First-principles data

crystal  system  functional  remark  result
near-interface V_O–H complex for SiO2 on Si0.75Ge0.25(001) pseudomorphically strained to Si  0.3 Å into the Si0.75Ge0.25 from interface 1  DFT (r2SCAN)  one site in one model; not checked against measurements  binding energy (positive if bound) relative to a free H atom (charge 0 before and after) 1.80 eV; binding energy (positive if bound) relative to a free H atom (Fermi level at the VBM of Si0.75Ge0.25) 2.14 eV; binding energy (positive if bound) relative to a free H atom (Fermi level at mid-gap of Si0.75Ge0.25) 1.85 eV; binding energy (positive if bound) relative to a free H atom (Fermi level at the CBM of Si0.75Ge0.25) 1.95 eV
N on O's site with added H near the interface of amorphous SiO2 on amorphous InGaZnO4 (model 2)  3.5 Å into the amorphous InGaZnO4 from interface 2  HISS  one site in one model; includes a wider rearrangement of the stack; the passivant doesn't stay bonded at the defect; its depth differs with its charge; not checked against measurements  binding energy (positive if bound) relative to a free H atom (charge +3 before and after) 3.45 eV